Computed values

| crystal | symmetry | system | functional | remark | result | expt. |
|---|---|---|---|---|---|---|
| TaVC2 (tantalum vanadium carbide) | R-3m, no. 166 | - | PBEsol | - | formation energy -0.6 eV per atom | - |
| GdYTe2 (gadolinium yttrium telluride) | P-6m2, no. 187 | +2.4% (11-20) biaxial strain | PBEsol | - | cell length a 4.115 angstrom; c 8.250 angstrom; mass density 7.031 g/cm3; average distance from each atom to its closest neighbor 3.112 angstrom; shortest bond length from Te to its first coordination sphere 3.103 angstrom; first-shell Te bond distance (max.) 3.159 angstrom | - |
| InBN2 | P-6m2, no. 187 | - | rev-vdW-DF2 | doubtful | c 5.118 angstrom | - |
| Nb3VO8 (niobium vanadium oxide) | Cmmm, no. 65 | uniaxial strain ε = -1% along [010] | HSE06 | not the ground state | magnetic moment per atom 0.3 μB/atom | - |
| CdZn7Te8 (cadmium zinc telluride) | R3m, no. 160 | -1% (0001) biaxial strain | bond-order (force field) | - | strain energy E_s 1.609 meV per atom; average in-plane stress (tensile positive) -0.943 GPa | - |
| Co4GeSi3 | R3, no. 146 | +2% (0001) biaxial strain | PBEsol | - | cell volume per atom 11 A^3/atom | - |
| rock salt hafnium carbide | Fm-3m, no. 225 | - | PBE | - | electronic density of states near the Fermi level (within about 0.2 eV) 0.142 states/eV per atom | - |
| Pb2ZrNbO6 (lead zirconium niobium oxide) | P4/mmm, no. 123 | uniaxial strain ε = -2.25% along [001] | PBE | doubtful | strain energy E_s 6.052 meV per atom | - |
| Pb4MgS4Se | Cm, no. 8 | - | PET-OMat-S (machine-learned potential) | - | Voigt–Reuss–Hill shear modulus 26.08 GPa; Young's modulus E in the Hill approximation 66.28 GPa; Poisson's ratio (Voigt–Reuss–Hill average) 0.271; polycrystalline longitudinal sound velocity 3.489 km/s; v_t (polycrystal) 1.957 km/s; θ_D^el 219.3 K | - |
| InAlNSb | R3m, no. 160 | (0001) biaxial strain, ε_∥ = +2%, ε_⊥ = 0 | LDA | doubtful | avg. Fermi velocity v_F 3.943 10⁵ m/s; strain energy E_s 7.636 meV per atom | - |
| Pb2TiSnO6 (lead titanium tin oxide) | P4mm, no. 99 | +3.6% (110) biaxial strain | PBEsol | - | direction-averaged hole mass m_h (harmonic mean) 0.672 m0; strain energy E_s 21.15 meV per atom; average in-plane stress (tensile positive) 7.009 GPa | - |
| CeNi2Ge2 | I4/mmm | - | LDA (VWN) | - | computed E_g 0.0 eV | band gap = 0 eV (a metal, no gap) |
| Sn3GeO8 | I-42m, no. 121 | -2.4% (001) biaxial strain | PBEsol | - | cell length a 4.834 angstrom; c 10.92 angstrom; mass density 7.246 g/cm3; average distance from each atom to its closest neighbor 1.911 angstrom; shortest bond length from O to its first coordination sphere 1.779 angstrom; first-shell O bond distance (max.) 2.252 angstrom | - |
| In2AsSb | P3m1, no. 156 | - | PBE | - | formation energy -0.2 eV per atom | - |
| Ge2NF | Aem2, no. 39 | - | PBE0@PBE | - | computed minimum direct band gap 2.286 eV | - |
| HfTa3NbC5 | I4mm | +0.75% biaxial strain in the (100) plane | SevenNet-l3i5 (machine-learned potential) | - | strain energy E_s 2.153 meV per atom; average in-plane stress (tensile positive) 3.954 GPa | - |
| W3CrO12 | P4/mmm | - | PBEsol | - | electronic density of states near the Fermi level (within about 0.4 eV) 0.294 states/eV per atom | - |
| Ca4Sc2Mn2O11 (calcium scandium manganese oxide) | P4/mmm, no. 123 | - | PBE | not the ground state; doubtful | electron band mass 0.45 m0 | - |
| In4As3Sb | Cm | +1.6% uniaxial strain along [100] | PBEsol | - | cell volume per atom 30 A^3/atom | - |
| SnGe5N8 | R-3m, no. 166 | -1.6% (11-20) biaxial strain | PBE+D3(BJ) | - | electron band mass 0.23 m0 | - |
| W3TaSe6Te2 | Pmm2, no. 25 | - | PBE+D3(BJ) | doubtful | electronic density of states near the Fermi level (within about 0.4 eV) 0.274 states/eV per atom | - |
| Pb3C2Ge | P3m1, no. 156 | - | rev-vdW-DF2 | - | electronic density of states near the Fermi level (within about 0.4 eV) 0.369 states/eV per atom | - |
| AgTaS3 (silver tantalum sulfide) | R3c, no. 161 | - | PBEsol | without LO-TO splitting | highest phonon wavenumber at q = 0 (without LO–TO splitting) 452 cm-1 | - |
| LiPbAlAs2 (lithium lead aluminum arsenide) | Pmmm, no. 47 | - | LDA | - | cell length a 3.697 angstrom; c 7.126 angstrom; mass density 5.347 g/cm3; average distance from each atom to its closest neighbor 2.609 angstrom | - |
| TiTa2Nb2N5 | C2/m | +1% biaxial strain in the (001) plane, other dimensions held | PBE | - | average distance from each atom to its closest neighbor 2.162 angstrom; shortest bond length from N to its first coordination sphere 2.113 angstrom; first-shell N bond distance (max.) 2.331 angstrom | - |
| hcp Mn | P63/mmc | at 6 GPa | MEAM (force field) | - | enthalpy referenced to the body-centred cubic phase -17.37 meV per atom | - |
| copper(I) iodide (CuI) | - | two-dimensional structure, -1.5% in-plane uniaxial strain perpendicular to the shortest lattice vector | GFN1-xTB (tight binding) | - | strain energy E_s 0.863 meV per atom; σ_2D (uniaxial, tensile positive) -0.381 N/m | - |
| NiCu2Al2 intermetallic | R3m, no. 160 | - | PBEsol | - | cell volume per atom 13 A^3/atom | - |
| Al3SbAs2 | P3m1, no. 156 | - | PET-OMAD-S (machine-learned potential) | - | Voigt–Reuss–Hill shear modulus 32.63 GPa; Young's modulus E in the Hill approximation 82.97 GPa; elastic tensor component C11 107.5 GPa; elastic tensor component C12 38.29 GPa; elastic tensor component C13 32.97 GPa; elastic tensor component C33 121.4 GPa | - |
| pyrite-type CdS2 | - | - | rSCAN | - | computed E_g 1.6 eV | - |
| Bi2RuFeO6 (bismuth ruthenium iron oxide) | R3, no. 146 | under +6.75% shear between [1-100] and [0001] | PBEsol | - | computed E_g 0.0 eV | - |
| Ta3WC4 | R-3m | at 20 GPa | r2SCAN | - | electronic density of states near the Fermi level (within about 0.2 eV) 0.302 states/eV per atom | - |